{"formula": "a-GaZnO (Ga:Zn = 5:1)", "case": "Ga atom (bonded to 4 O at 1.81 to 1.90 Å), melt-quench model no. 4, without defects", "xc": "r2SCAN with semicore states", "remark": "such values missed their lab check; a learned potential made the glass", "⁷¹Ga NMR quadrupolar coupling parameter C_Q [MHz]": -20.6}
{"formula": "a-InGaO (In:Ga = 1:5)", "case": "Ga atom (bonded to 4 O; 2.25 Å from the defect) at interstitial H (charge +1; as a hydroxyl; nearest metals Ga at 2.3 Å, Ga at 2.5 Å, Ga at 2.5 Å, Ga at 2.7 Å and Ga at 3.2 Å)", "xc": "LAK on r2SCAN geometries", "remark": "such values missed their lab check; a learned potential made the glass", "⁷¹Ga NMR quadrupolar coupling parameter C_Q [MHz]": -23.1}
{"formula": "amorphous Ga2O3", "case": "Ga atom (bonded to 5 O; 3.33 Å from the defect) at an O vacancy (charge 0; the missing O was bonded to 3 Ga; nearest metals Ga at 1.4 Å, Ga at 1.7 Å, Ga at 2.5 Å, Ga at 3.3 Å and Ga at 3.4 Å)", "xc": "DFT-r2SCAN", "remark": "such values missed their lab check; a learned potential made the glass", "⁷¹Ga NMR quadrupolar coupling parameter C_Q [MHz]": 18.3, "EFG asymmetry parameter η": 0.73}
{"formula": "a-GaZnO (Ga:Zn = 1:5)", "case": "Ga atom (bonded to 4 O at 1.81 to 1.87 Å) (the 2nd highest in coupling of 3 such), melt-quench model no. 6, without defects", "xc": "LAK on r2SCAN geometries", "remark": "such values missed their lab check; a learned potential made the glass", "⁷¹Ga NMR quadrupolar coupling parameter C_Q [MHz]": 12.9}
{"formula": "a-GaZnO (Ga:Zn = 2:1)", "case": "Ga atom (bonded to 4 O at 1.80 to 1.88 Å), melt-quench model no. 7, without defects", "xc": "LAK on r2SCAN geometries", "remark": "such values missed their lab check; a learned potential made the glass", "⁷¹Ga NMR quadrupolar coupling parameter C_Q [MHz]": -9.6}
{"formula": "amorphous In-Ga-Zn-O (In:Ga:Zn = 3:2:1)", "case": "Ga atom (bonded to 5 O at 1.86 to 2.04 Å), melt-quench model no. 7, without defects", "xc": "r2SCAN with semicore states", "remark": "such values missed their lab check; a learned potential made the glass", "⁷¹Ga NMR quadrupolar coupling parameter C_Q [MHz]": 12.7}
{"formula": "amorphous Ga-Zn oxide (Ga:Zn = 1:2)", "case": "Ga atom (bonded to 4 O; 3.70 Å from the defect) at an O vacancy (charge 0; the missing O was bonded to 1 Ga and 3 Zn; nearest metals Zn at 1.7 Å, Zn at 1.8 Å, Zn at 1.9 Å, Ga at 3.0 Å and Zn at 3.2 Å)", "xc": "LAK on r2SCAN geometries", "remark": "such values missed their lab check; a learned potential made the glass; includes a lasting rearrangement of the glass", "⁷¹Ga NMR quadrupolar coupling parameter C_Q [MHz]": 12.2}
{"formula": "amorphous In-Ga-Zn-O (In:Ga:Zn = 2:3:1)", "case": "Ga atom (bonded to 4 O; 3.09 Å from the defect) at interstitial H (charge -1; as H on metal; nearest metals Zn at 1.6 Å, Zn at 1.8 Å, In at 2.6 Å, Ga at 3.1 Å and Ga at 3.4 Å)", "xc": "HSE06 on r2SCAN geometries", "remark": "such values missed their lab check; a learned potential made the glass; usually not the lowest form at this charge; includes a lasting rearrangement of the glass", "⁷¹Ga NMR quadrupolar coupling parameter C_Q [MHz]": 19.6}
{"formula": "amorphous In-Ga-Zn-O (In:Ga:Zn = 1:3:2)", "case": "Ga atom (bonded to 5 O; 3.88 Å from the defect) at an O vacancy (charge 0; the missing O was bonded to 1 In, 2 Ga and 1 Zn; nearest metals In at 1.6 Å, Ga at 2.0 Å, Zn at 2.1 Å, Ga at 2.2 Å and Zn at 3.6 Å)", "xc": "HSE06 on r2SCAN geometries", "remark": "such values missed their lab check; a learned potential made the glass", "⁷¹Ga NMR quadrupolar coupling parameter C_Q [MHz]": -20.3}
{"formula": "amorphous In-Ga-Zn oxide (In:Ga:Zn = 10:1:1)", "case": "Ga atom (bonded to 4 O and 1 H; to 4 O without the defect; 1.83 Å from the defect) at an O vacancy with one H 3.3 Å away (charge -1; as H on metal; the missing O was bonded to 2 Ga and 1 Zn; the metals nearest to the vacant site are Ga at 1.6 Å, In at 2.0 Å, Ga at 2.2 Å, Zn at 3.3 Å and In at 3.7 Å)", "xc": "HSE06 on r2SCAN geometries", "remark": "such values missed their lab check; a learned potential made the glass; it may ionize in a larger cell; metals trap two of the electrons, and in HSE06 such forms are almost never as stable as charge +1; includes a lasting rearrangement of the glass", "⁷¹Ga NMR quadrupolar coupling parameter C_Q [MHz]": -6.5}
{"formula": "amorphous In-Ga-Zn-O (In:Ga:Zn = 3:1:2)", "case": "Ga atom (bonded to 4 O; 3.66 Å from the defect) at an O vacancy holding two H (charge +2; as one H on metal and a hydroxyl; the missing O was bonded to 1 In and 2 Zn; nearest metals Zn at 1.9 Å, Zn at 2.0 Å, In at 2.1 Å, In at 3.3 Å and Ga at 3.4 Å)", "xc": "DFT-r2SCAN", "remark": "such values missed their lab check; a learned potential made the glass", "⁷¹Ga NMR quadrupolar coupling parameter C_Q [MHz]": -9.7, "EFG asymmetry parameter η": 0.86}
{"formula": "amorphous In-Ga oxide (In:Ga = 1:2)", "case": "Ga atom (bonded to 5 O; 3.92 Å from the defect) at an O vacancy (charge +2; the missing O was bonded to 1 In and 2 Ga; nearest metals Ga at 2.0 Å, Ga at 2.3 Å, In at 2.5 Å, Ga at 2.9 Å and Ga at 3.1 Å)", "xc": "LAK on r2SCAN geometries", "remark": "such values missed their lab check; a learned potential made the glass", "⁷¹Ga NMR quadrupolar coupling parameter C_Q [MHz]": 23.7}
{"formula": "a-GaZnO (Ga:Zn = 1:1)", "case": "Ga atom (bonded to 4 O and 1 H; to 4 O without the defect; 2.14 Å from the defect) at interstitial H (charge -1; as H on metal; nearest metals Zn at 1.6 Å, Ga at 2.1 Å, Ga at 2.4 Å, Zn at 3.0 Å and Zn at 3.1 Å)", "xc": "DFT-r2SCAN", "remark": "such values missed their lab check; a learned potential made the glass; usually not the lowest form at this charge", "⁷¹Ga NMR quadrupolar coupling parameter C_Q [MHz]": -20.3, "EFG asymmetry parameter η": 0.49}
{"formula": "amorphous In-Ga-Zn-O (In:Ga:Zn = 3:1:1)", "case": "Ga atom (bonded to 3 O; to 4 O without the defect; 3.12 Å from the defect) at interstitial H (charge -1; as a hydroxyl; nearest metals In at 2.7 Å, In at 2.7 Å, In at 2.7 Å, In at 2.8 Å and Ga at 3.1 Å)", "xc": "DFT-r2SCAN", "remark": "such values missed their lab check; a learned potential made the glass; metals trap two of the electrons, and in HSE06 such forms are almost never as stable as charge +1; includes a lasting rearrangement of the glass", "⁷¹Ga NMR quadrupolar coupling parameter C_Q [MHz]": 21.0, "EFG asymmetry parameter η": 0.87}
{"formula": "melt-quenched amorphous InGaZnO₄ (quench rate 3 K/ps)", "case": "Ga atom (bonded to 4 O; 3.27 Å from the defect) at interstitial H (charge -1; as H on metal; nearest metals Zn at 1.6 Å, Ga at 1.7 Å, Zn at 3.0 Å, Ga at 3.2 Å and In at 3.3 Å)", "xc": "LAK on r2SCAN geometries", "remark": "such values missed their lab check; a learned potential made the glass; usually not the lowest form at this charge", "⁷¹Ga NMR quadrupolar coupling parameter C_Q [MHz]": 28.5}
{"formula": "amorphous In-Ga-Zn-O (In:Ga:Zn = 1:4:1)", "case": "Ga atom (with a share of the trapped electrons; neighbours O at 1.90, 1.91 and 1.97 Å; nearest metal In at 2.93 Å; 3.04 Å from the defect) at interstitial H (charge -1; as a hydroxyl; nearest metals Ga at 2.4 Å, In at 2.7 Å, Ga at 3.0 Å, Ga at 3.3 Å and Ga at 3.4 Å)", "xc": "LAK on r2SCAN geometries", "remark": "such values missed their lab check; a learned potential made the glass; metals trap two of the electrons, and in HSE06 such forms are almost never as stable as charge +1; includes a lasting rearrangement of the glass", "⁷¹Ga NMR quadrupolar coupling parameter C_Q [MHz]": 15.7, "EFG asymmetry parameter η": 0.46}
{"formula": "a-InGaO (In:Ga = 1:1)", "case": "Ga atom (bonded to 5 O; 3.80 Å from the defect) at interstitial H (charge -1; as H on metal; nearest metals Ga at 1.5 Å, Ga at 1.7 Å, Ga at 2.9 Å, In at 3.0 Å and In at 3.3 Å)", "xc": "HSE06 on r2SCAN geometries", "remark": "such values missed their lab check; a learned potential made the glass; usually not the lowest form at this charge", "⁷¹Ga NMR quadrupolar coupling parameter C_Q [MHz]": -15.5}
{"formula": "amorphous In-Ga-Zn-O (In:Ga:Zn = 1:3:6)", "case": "Ga atom (neighbours O at 1.82, 1.85 and 1.90 Å; H at 1.64 Å; nearest metal Ga at 3.03 Å; 1.64 Å from the defect) at an O vacancy holding one H (charge -1; as H on metal; the missing O was bonded to 1 Ga and 2 Zn; nearest metals Ga at 1.8 Å, Zn at 1.9 Å, Zn at 2.5 Å, Ga at 2.9 Å and Zn at 3.4 Å)", "xc": "HSE06 on r2SCAN geometries", "remark": "such values missed their lab check; a learned potential made the glass; it may ionize in a larger cell; metals trap two of the electrons, and in HSE06 such forms are almost never as stable as charge +1", "⁷¹Ga NMR quadrupolar coupling parameter C_Q [MHz]": 16.2, "EFG asymmetry parameter η": 0.58}
{"formula": "amorphous In-Ga-Zn-O (In:Ga:Zn = 2:1:3)", "case": "Ga atom (bonded to 4 O at 1.86 to 1.88 Å), melt-quench model no. 6, without defects", "xc": "LAK on r2SCAN geometries", "remark": "such values missed their lab check; a learned potential made the glass", "⁷¹Ga NMR quadrupolar coupling parameter C_Q [MHz]": 10.0}